{"compound": "gas-phase fragmentation of the CoH2F⁻ anion to CoH2⁻ and atomic fluorine", "method": "ωB97M-V//ωB97X-D3(BJ)", "remark": "not checked against measurements; unsure, as CCSD(T) disagrees; a structure keeps a stray imaginary mode", "dissociation energy D_0 [eV]": 4.94}
{"compound": "amorphous oxide with a metal composition of In:Ga:Zn = 1:2:1", "system": "Ga atom (neighbours O at 1.83, 1.85, 1.87 and 1.87 Å; nearest metal Zn at 2.87 Å; 2.39 Å from the defect) at interstitial H (charge +1; as a hydroxyl; nearest metals Ga at 2.4 Å, Zn at 2.7 Å, In at 2.7 Å, Ga at 2.8 Å and In at 3.0 Å)", "method": "r2SCAN ΔSCF", "remark": "not checked against measurements; a learned potential made the glass; without the cell's charged background, about 0.2 eV higher per unit of positive charge", "Ga 2p BE shift vs. mean Ga BE of the defect-free film [eV]": 0.84}
{"compound": "gaseous triplet NiO(PF3)3", "method": "ωB97X-V", "remark": "a species has a lower, rearranged form; a species is a high-lying triplet, not what would really form", "total dipole moment [D]": 2.62}
{"compound": "cubic Si", "space_group": "#227", "system": "under a constant hydrostatic pressure of 4 GPa, in tension along [111], other stresses relaxed, stress and strain counted from the hydrostatic state", "method": "DFT (PBEsol)", "true axial stress σt under 1% tensile strain [GPa]": 1.85, "true axial stress σt under 2.5% tensile strain [GPa]": 4.58, "true axial stress σt under 5% tensile strain [GPa]": 9.00, "true axial stress σt under 7.5% tensile strain [GPa]": 13.1, "true axial stress σt under 10% tensile strain [GPa]": 16.8, "true axial stress σt under 12.5% tensile strain [GPa]": 20.0}
{"compound": "amorphous oxide with a metal composition of In:Ga:Zn = 2:1:2", "system": "Ga atom (bonded to 5 O; 3.65 Å from the defect) at an O vacancy holding two H (charge +2; as one H on metal and a hydroxyl; the missing O was bonded to 1 In, 1 Ga and 2 Zn; nearest metals Zn at 1.8 Å, Zn at 2.0 Å, Ga at 2.2 Å, In at 2.9 Å and Zn at 3.3 Å)", "method": "LAK on r2SCAN geometries", "remark": "such values missed their lab check; a learned potential made the glass", "⁷¹Ga quadrupole coupling constant (C_Q) [MHz]": -15.5}
{"compound": "aqueous oxidation of the Si-Si bond of Si(OH)-Si at a corner of a ten-atom cage cut from silicon and capped with H, as on a (111) face (a cluster model of silicon) by H2O2", "system": "3 further explicit waters, etchant at 1 mol/L, multistep oxidation", "method": "r2SCAN-D4/SMD//B3LYP-D4", "remark": "this method missed its lab check", "Gibbs free energy of association of the separated reactants into the reactant complex at 25 °C [kJ mol⁻¹]": 14.1, "G(first intermediate, adduct) − G(separated reactants) at 25 °C [kJ mol⁻¹]": 66.5, "G_rel of the 2nd TS (H transfer, 25 °C, reference: reactants at infinite separation) [kJ mol⁻¹]": 73.8, "ΔG(separated reactants → adduct Int2) at 25 °C [kJ mol⁻¹]": 64.8, "Gibbs energy of the third transition state relative to the separated reactants (Si-O forms, Si-Si breaks, O-O breaks and 2 H transfers, 25 °C) [kJ/mol]": 62.2, "Gibbs energy ΔG of the post-reactive complex relative to the reactants at infinite separation (25 °C) [kJ mol⁻¹]": -476.9}
{"compound": "gas-phase reaction Zn(C2H5)(hfac) → ZnH(hfac) + C2H4", "system": "hfac: hexafluoroacetylacetonate", "method": "r2SCAN-D4//PBE0-D3(BJ)", "remark": "the same calculation in ωB97M-V missed its lab check on main-group barriers", "Eyring activation enthalpy at 298 K (single step) [kJ mol⁻¹]": 180.7}
{"compound": "α-Al2O3 (0001) (hydroxylated, bridging OH: 15.3 nm⁻²)", "system": "W atom (bonded to 6 F, and to O of the surface) of intact adsorbed WF6, coverage 0.73 per nm²", "method": "r2SCAN+rVV10", "remark": "a bond of the surface opens", "length of the shortest tungsten–fluorine bond [Å]": 1.84, "largest bonded W–F distance [Å]": 1.93, "adsorbate–substrate bond distance d(W–O) [Å]": 1.96, "z coordinate relative to the highest non-hydrogen atom of the slab without adsorbate [Å]": 2.4}
{"compound": "wurtzite GaN with In on 33.3% of the cation sites", "system": "(0001) film at +1% biaxial strain, one quasi-random Ga32In16N48 cell, lowest unconstrained path found for polarization reversal in 48 formula units", "method": "r2SCAN meta-GGA", "remark": "not checked against measurements", "energy barrier for polarization reversal [meV per formula unit]": 97.7}
{"compound": "bromine–iridium neutral-atom pair in isolation", "system": "lowest electronic state found, head-on collision, by centre-of-mass energy", "method": "scalar-relativistic PBE0", "remark": "not checked against measurements; lacks spin-orbit coupling, which matters here", "classical turning point at 1 eV [Å]": 1.798, "classical turning point at 3 eV [Å]": 1.730, "classical turning point at 10 eV [Å]": 1.592, "classical turning point at 30 eV [Å]": 1.404, "classical turning point at 100 eV [Å]": 1.160}
{"compound": "molecular O2 at an interstitial site in a-InGaZnO4 with a reduced density of 4.75 g/cm³", "system": "at a site beside a void where it rests at charge 0 as a triplet O2 molecule, with O bonded to no metal, and O bonded to Zn at 2.49 Å, Fermi level at the conduction band minimum, against O2 gas", "method": "HISS", "remark": "a learned potential made the glass; not checked against measurements, and a related check on crystals missed; without dispersion; one site in one model", "defect formation energy, q = 0 [eV]": -0.04, "defect formation energy, q = -1 [eV]": -1.03, "defect formation energy, q = -2 [eV]": -1.11}
{"compound": "Ge", "system": "single vacancy (v(Ge)), at the measured lattice, charge -3, spin 1/2, about C1 symmetry, nucleus: Ge with 4 Ge at 2.46 to 2.52 Å, 5.63 Å from the atom with the most spin", "method": "HSE06 hybrid DFT", "remark": "probably depends on the cell's size; sensitive to the k-mesh", "∫(ρ↑ − ρ↓) dV over the atom's Voronoi cell [electrons]": 0.016, "integrated s spin density inside the atomic PAW sphere [electrons]": 0.002, "integrated p spin density inside the atomic PAW sphere [electrons]": 0.009}
{"compound": "gaseous MoO(OMe)2", "system": "name: dimethoxooxomolybdenum", "method": "ωB97M-V//ωB97X-D3(BJ)", "remark": "a ground state's spin is unsure", "multiplicity of the electronic ground state": 1}
{"compound": "fluorinated monoclinic HfO2(-111) with a surface F density of 18.3 × 10¹⁴ cm⁻²", "system": "C atom (bonded to 3 H and C) of intact adsorbed EtOH, coverage 0.76 per nm²", "method": "HSE06 ΔSCF on r2SCAN+rVV10 geometries", "remark": "not checked against measurements; the surface is metastable, as it has a lower form; a bond of the surface opens", "core-level C 1s binding-energy shift (relative to C bonded to 3 H and C in gaseous EtOH) [eV]": 0.35}
{"compound": "HF adsorbed on hydroxylated MgO(111), with 13.1 bridging OH per nm²", "system": "coverage 1.09 per nm², intact", "method": "RPBE-D3//r2SCAN+rVV10", "remark": "not checked against measurements; at best metastable, as a reacted form is lower in r2SCAN+rVV10", "adsorption energy (negative if bound) [eV]": -0.87}
{"compound": "uncovered HfN(100) substrate", "system": "recoil ejection of N from the surface, kick along the outward normal to the N atom, which has 5 N-Hf bonds to the surface and is outermost, 0.82 nm² cell at 0 K, one trajectory after a recoil of 9.171 eV", "method": "r2SCAN molecular dynamics", "restoring force on N at 4.86 fs [eV/Å]": 2.46, "restoring force on N at 10.07 fs [eV/Å]": 3.59, "restoring force on N at 14.99 fs [eV/Å]": 4.30, "restoring force on N at 22.26 fs [eV/Å]": 4.21, "restoring force on N at 32.68 fs [eV/Å]": 1.90, "restoring force on N at 45.15 fs [eV/Å]": 0.76}
{"compound": "amorphous Ga-Zn-O with Ga:Zn = 1:2", "system": "O atom (bonded to 1 Ga and 2 Zn; 3.37 Å from the defect) at interstitial H (charge -1; as a hydroxyl; nearest metals Ga at 2.4 Å, Zn at 2.5 Å, Zn at 2.5 Å, Zn at 2.6 Å and Zn at 3.0 Å)", "method": "LAK on r2SCAN geometries", "remark": "such values missed their lab check; a learned potential made the glass; it may ionize in a larger cell; metals trap two of the electrons, and in HSE06 such forms are almost never as stable as charge +1", "¹⁷O NMR quadrupolar coupling parameter C_Q [MHz]": 4.40}
{"compound": "an adlayer of CH3 on Cu(111)", "system": "0.9 nm² cell", "method": "rev-vdW-DF2", "average E_ads at 1.1 adsorbates/nm², negative for exothermic adsorption [eV]": -1.63, "average E_ads at 3.3 adsorbates/nm², negative for exothermic adsorption [eV]": -1.64, "average E_ads at 4.4 adsorbates/nm², negative for exothermic adsorption [eV]": -1.64, "average E_ads at 5.5 adsorbates/nm², negative for exothermic adsorption [eV]": -1.62, "average E_ads at 6.7 adsorbates/nm², negative for exothermic adsorption [eV]": -1.61, "average E_ads at 7.8 adsorbates/nm², negative for exothermic adsorption [eV]": -1.60}
{"compound": "bare Ru(0001) versus methylated amorphous SiO2 (a model of SiOCH), with 2.8 Si-CH3 and 1.4 OH per nm²", "system": "initial uptake of (1,3-cyclohexadiene)(p-cymene)ruthenium with no inhibitor, precursor at 10 Pa", "method": "transition-state theory on r2SCAN+rVV10 (no better than guessing on published processes)", "remark": "this method missed its lab check on sticking probabilities; first steps on ideal surfaces, not a film's selectivity; one patch of a glass that a learned potential made; the limits are for a further step that takes 1 s or no time; the slab may have a lower form; this approach missed its lab check on selectivity; uptake on Ru(0001) may be too high; uptake on SiOCH may be too low", "lower bound on the uptake rate on Ru(0001) relative to that on SiOCH at 150 °C, as log10": 8.4, "lower bound on the uptake rate on Ru(0001) relative to that on SiOCH at 250 °C, as log10": 8.2, "lower bound on the uptake rate on Ru(0001) relative to that on SiOCH at 350 °C, as log10": 8.0, "upper end of the range of log10(rate on Ru(0001) / rate on SiOCH) for uptake at 150 °C": 13.7, "upper end of the range of log10(rate on Ru(0001) / rate on SiOCH) for uptake at 250 °C": 15.0, "upper end of the range of log10(rate on Ru(0001) / rate on SiOCH) for uptake at 350 °C": 15.8}
{"compound": "amorphous In-Zn oxide (In:Zn = 1:2)", "system": "Zn atom (bonded to 5 O at 1.94 to 2.22 Å), defect-free, quenched sample 1", "method": "HSE06 on r2SCAN geometries", "remark": "such values missed their lab check; a learned potential made the glass", "electric quadrupole interaction constant C_Q(⁶⁷Zn) [MHz]": -29.8}
{"compound": "cubic RuAl", "space_group": "#221", "system": "gallium atom occupying an aluminum lattice site (Ga(Al))", "method": "RPBE + defect scattering theory", "remark": "not checked against measurements", "residual resistivity per atomic percent in the dilute limit [μΩ cm per at.%]": 0.337}
{"compound": "amorphous SiO2 surface bearing 4.1 OH groups per nm²", "system": "Mo(CO)6 adsorbed on a full inhibitor layer of trimethoxy(phenyl)silane (bound by SiPh(OMe)3 + H* → SiC8H11O2* + CH4O; 2.1 per nm²), less one molecule per cell,, 1.45 nm² cell", "method": "transition-state theory on r2SCAN+rVV10", "remark": "not checked against measurements; one patch of a glass that a learned potential made; the reference layer relaxed to a lower form; the slab has a lower form; with estimated vibrations", "Arrhenius activation energy Ea,des for desorption of the intact molecule, T = 250 °C [eV]": 0.62, "log10 of the desorption prefactor of the molecularly adsorbed species in s⁻¹ at 250 °C": 16.4, "log10[k_des,mol (s⁻¹)] at 150 °C": 9.0, "log10[k_des,mol (s⁻¹)] at 250 °C": 10.4, "log10[k_des,mol (s⁻¹)] at 350 °C": 11.4}
{"compound": "R3m-structured InGaZnO4 with 7.7×10²⁰ Ge atoms per cubic centimeter in place of 6.25% of its In atoms", "system": "crystal with Ga and Zn in separate layers, periodic array of neutral dopants, at the undoped r2SCAN lattice, no spin-orbit coupling", "method": "TASK on r2SCAN geometries", "remark": "the same calculation in HSE06 missed its lab check", "calculated ΔEg on doping (host-like band edges) [eV]": -0.138}
{"compound": "β-Si3N4(0001) with 6.0 OH/nm² and 6.0 NH/nm²", "system": "reaction Ru(acac)2(CO)2 → Ru(acac)2(CO)* + CO (Ru(acac)2(CO)2 = bis(acetylacetonato)dicarbonylruthenium), 1.50 nm² cell", "method": "HSE06-D3(BJ)//r2SCAN+rVV10", "remark": "not checked against measurements; the slab has a lower form", "reaction energy with the products still adsorbed, referenced to the separated reactants [eV]": 0.10, "net reaction energy with reactants and products at infinite separation [eV]": 0.31, "E_des of the gaseous product [eV]": 0.21}